Simulation summary

Compound & Symmetry & Theory & Remark & Largest atomic moment [μB] & Magnetisation [T] & Size of the spin polarisation at Fermi level [%] \\
\hline
La3Ni & Cmcm & r²SCAN & the magnetic order is undecided & 0.12 & 0.04 & 8 \\